monoclinic B2BaNa2O6Sr (C2/m), ordering with C2/m symmetry, 40% of pairs unlike; HSE06 (remark: doubtful: it includes the strain energy of another functional's geometry); total energy with respect to the Cm-ordered phase: -0.405 meV per atom
cubic AgCaPt4 (F-43m); RPA@r²SCAN (remark: doubtful: it includes the strain energy of another functional's geometry); ΔHf: -0.51 eV atom⁻¹
orthorhombic CCrHfN (Fdd2); HSE06; N(E) within ~0.4 eV of EF: 0.097 states/eV per atom; spin polarization near the Fermi level: 31.68 %; largest local spin magnetic moment μ_spin: 2.610 μB
tetragonal AsTeU (P4/nmm); LDA; N(E) within ~0.2 eV of EF: 2.767 states/eV per atom; spin polarization near the Fermi level: 86.00 %; largest local spin magnetic moment μ_spin: 2.080 μB [experimental value: AsTeU (UGeTe type, I4/mmm): ordered moment = 1.6 μB (for U)]
Sr2AsF (R-3m); HSE06; effective mass of electrons: 0.30 m_e
monoclinic Pb5S3Se2SnTe (Cm); r2SCAN; cell volume per atom: 28.8 Å^3/atom
orthorhombic Co3Ni3RuTi (Amm2); PBEsol; N(E) within ~0.2 eV of EF: 1.329 states/eV per atom; spin polarization near the Fermi level: -48.20 %; largest local spin magnetic moment μ_spin: 1.505 μB
Cu5Au2Al (I4/mmm); PBEsol; ΔHf: -0.11 eV atom⁻¹
TiMoNi4Ag2 (P-4m2); r2SCAN; net magnetic moment μ: 0.52 μB per atom
cubic Pd7Sb (Fm-3m); PBEsol; Poisson's ratio νH in the Hill approximation: 0.393; speed of sound (longitudinal, polycrystalline): 4.603 km s⁻¹; transverse wave speed cT in a polycrystalline solid: 1.932 km s⁻¹; ΘD (elastic): 262.9 K
cubic BaKP (F-43m), (110) biaxial strain, ε = -1.2%; DD-r²SCANH; calculated electronic band gap: 2.21 eV
trigonal Al6AuNiPt2 (P3m1); PBEsol; N(E) within ~0.2 eV of EF: 0.195 states/eV per atom
tetragonal Pt8Rh (I4/mmm), uniaxial strain ε = +0.75% along [001]; HSEsol; N(E) within ~0.2 eV of EF: 1.457 states/eV per atom
LaCrCl2F4 (I4/mmm), spins ferromagnetic; r2SCAN; largest local spin magnetic moment μ_spin: 2.539 μB
trigonal ordered In0.5Al0.5As (P3m1), (11-20) biaxial strain, ε = -1%; HSE06 (remark: without LO-TO splitting); highest phonon wavenumber at q = 0 (without LO–TO splitting): 358 1/cm
tetragonal Cu2HgSe4Si (I-42m); MACE-MPA-0 (machine-learned potential); cell volume per atom: 23.4 Å^3/atom